* baddeleyite-type HfO2, complex of an interstitial Cu atom and Zr at the Hf position, charge +2, spin 1/2, about C1 symmetry, nucleus: Cu with 4 O at 1.90 to 1.91 Å and 2 Hf at 2.55 Å, part of the defect and with the most spin: hybrid DFT (HSE06) (remark: transition-metal guests' couplings missed their lab check; the orbital term is left out, and may be large) dipolar ⁶³Cu hyperfine coupling A_dip (A∥ = A_iso + 2A_dip) -258 MHz